Calculated properties

Task: estimate the MACE-MPA-0 (machine-learned potential) result for Mg2HgSeTe2 in I-4m2.
Answer: elastic stiffness coefficient c44 19.22 GPa, Poisson's ratio (Voigt–Reuss–Hill average) 0.326, polycrystalline longitudinal elastic wave velocity v_l 3.363 km s⁻¹, polycrystalline transverse sound velocity 1.708 km s⁻¹ and Debye temperature derived from elastic moduli 177.8 K